Compound & Space group & Method & Mixing enthalpy with respect to Fm-3m SrS and Fm-3m CaS [meV/atom] \\
\hline
SrCaS2 & P4/mmm & GGA-PBE & 29.46 \\